VIrSn (space group F4̄3m) was studied in r²SCAN, where its strongest infrared line equals 195 cm-1, its strongest infrared line's intensity equals 1785 km/mol, its total infrared intensity equals 2099 km/mol and its highest polar longitudinal frequency equals 249 cm-1.
Within r2SCAN+rVV10, orthorhombic antiperovskite Ba₃SiO is found to have a thermal pressure at 300 K (a) of 1.1 MPa/K, a thermal pressure at 300 K (b) of 1.6 MPa/K and a thermal pressure at 300 K (c) of 1.9 MPa/K.
Electrons as charge carriers in C₄H₁₄CdCl₄N₂ (space group P2₁/c) was studied in HSE06 with spin–orbit coupling, where its highest power factor over relaxation time (300 K) equals 4.8 ×10¹⁰ W/(m K² s), its highest power factor over relaxation time (600 K) equals 12 ×10¹⁰ W/(m K² s) and its highest power factor over relaxation time (900 K) equals 19 ×10¹⁰ W/(m K² s).
Electrons as charge carriers in Li₃CuO₃ (space group P4₂/mnm) was studied in HSE06 with spin–orbit coupling, where its Seebeck coefficient at 900 K (doping 1e+18 per cm³) equals -776 μV/K, its Seebeck coefficient at 900 K (doping 1e+19 per cm³) equals -577 μV/K, its Seebeck coefficient at 900 K (doping 1e+20 per cm³) equals -380 μV/K and its Seebeck coefficient at 900 K (doping 1e+21 per cm³) equals -186 μV/K.
TlRe₃Se₄Cl₂ (space group P1̄) (temp. 300 K) was studied in r2SCAN+rVV10, where its lattice thermal conductivity within one 100 nm grain (a) equals 0.75 W/(m K), its lattice thermal conductivity within one 100 nm grain (b) equals 0.36 W/(m K) and its lattice thermal conductivity within one 100 nm grain (c) equals 0.37 W/(m K).
Within r2SCAN+U and HSE06, Ca2V3O8 (space group P63) is found to have an electronic permittivity of 4.26, an ionic permittivity of 35.1, a refractive index of 2.06, a birefringence of 0.365, a reflectance below the gap of 0.121 and an electronic polarisability of 20.1 Å³ per formula unit.
EuHfS₃ (space group Pnma) (temp. 600 K) was studied in r²SCAN, where its cubic forces at classical thermal displacements percent of harmonic equals 26, its four phonon percent of heat carrying phonons scattering equals 21 and its tunnelling percent of conductivity equals 20.
Within r²SCAN, La₂W₂O₉ (space group P1̄) (temp. 600 K) is found to have a median free path (heat carriers) of 3.1 nm, a median speed (heat carriers) of 2.1 km/s and a median lifetime (heat carriers) of 1.5 ps.